According to DFT (r2SCAN), La<sub>6</sub>FeAg<sub>2</sub> (space group P2<sub>1</sub>/c) has a plasma frequency ω<sub>p</sub> of 1.92 eV, a v<sub>F</sub>,rms of 2.07 ×10⁵ m/s, a λ × ρ<sub>0</sub> of 29.8 ×10⁻¹⁶ Ω m², a lowest free-carrier plasma energy of 1.80 eV, a ħω_p (max) of 2.01 eV and a resistivity–mean free path product along the best axis of 27.8 ×10⁻¹⁶ Ω m².
At the DFT (r2SCAN) level, Pd<sub>5</sub>Sn<sub>7</sub> (space group I4mm) shows a plasma frequency ω<sub>p</sub> of 3.68 eV, a v<sub>F</sub>,rms of 5.95 ×10⁵ m/s, a λ × ρ<sub>0</sub> of 23.3 ×10⁻¹⁶ Ω m², a lowest free-carrier plasma energy of 3.38 eV, a ħω_p (max) of 4.23 eV and a resistivity–mean free path product along the best axis of 18.7 ×10⁻¹⁶ Ω m².
According to DFT (r2SCAN), Ta<sub>6</sub>WRu<sub>3</sub> (space group P2<sub>1</sub>/m) has a plasma frequency ω<sub>p</sub> of 3.44 eV, a v<sub>F</sub>,rms of 4.83 ×10⁵ m/s, a λ × ρ<sub>0</sub> of 21.5 ×10⁻¹⁶ Ω m², a lowest free-carrier plasma energy of 3.24 eV, a ħω_p (max) of 3.58 eV and a resistivity–mean free path product along the best axis of 20.0 ×10⁻¹⁶ Ω m².
According to DFT (r2SCAN), Rb4AcPa3O12 (space group Im-3m) has a plasma frequency ω<sub>p</sub> of 2.38 eV, a v<sub>F</sub>,rms of 3.08 ×10⁵ m/s, a λ × ρ<sub>0</sub> of 29.4 ×10⁻¹⁶ Ω m² and a current spin polarisation P of -25 %.